Calculated properties

[r2SCAN+rVV10] cotunnite-type PbBr2: maximum phonon frequency = 151 1/cm, highest LO phonon frequency at Γ = 151 1/cm, phonon band centre = 81 1/cm, Debye temperature ΘD based on the mean phonon frequency ⟨ω⟩ = 156 K, width of the largest phonon bandgap = 0 1/cm, zero-point energy (ZPE) = 15.1 meV atom⁻¹
[r2SCAN+rVV10] MnC6N2H4Br2 (P2_1, #4) (remark: without LO-TO splitting): maximum zone-center phonon frequency (no LO-TO splitting) = 3199 1/cm
[r2SCAN] Al7InN8 (Cm, #8): r.m.s. amplitude of vibration of indium parallel to the a axis at 298 K = 0.060 angstrom, root mean square displacement (RMSD) of In along the crystallographic b axis at 298 K = 0.059 angstrom, u_rms,∥c(In, 298 K) = 0.059 angstrom, r.m.s. amplitude of vibration of aluminum parallel to the a axis at 298 K = 0.058 angstrom, root mean square displacement (RMSD) of Al along the crystallographic b axis at 298 K = 0.057 angstrom, u_rms,∥c(Al, 298 K) = 0.057 angstrom
[r2SCAN] Dy2TiO5 (Pnma), at 300 K: cutoff frequency for 50% of the phonon heat transport = 51 1/cm, cutoff frequency for 90% of the phonon heat transport = 142 1/cm
[HSE06 + spin-orbit coupling] TlLu3C (Pm-3m, #221), holes: Seebeck coefficient (1e+18 cm⁻³ doping, 600 K) = -53 μV K⁻¹, Seebeck coefficient (1e+19 cm⁻³ doping, 600 K) = -49 μV K⁻¹, Seebeck coefficient (1e+20 cm⁻³ doping, 600 K) = 11 μV K⁻¹, Seebeck coefficient (1e+21 cm⁻³ doping, 600 K) = 70 μV K⁻¹
[r2SCAN+U] 2H-MnBaO3 (P6_3/mmc, #194): percent change in lattice parameter a per 1% change in volume = 0.37, percent change in lattice parameter c per 1% change in volume = 0.26
[r2SCAN] LiMgPdSn-type AlCoFeTi, at 600 kelvin: cutoff frequency for 50% of the phonon heat transport = 189 1/cm, cutoff frequency for 90% of the phonon heat transport = 282 1/cm
[r2SCAN+U] VNbCrO6 (P4_2nm, #102): formation energy per atom = -2.6 eV atom⁻¹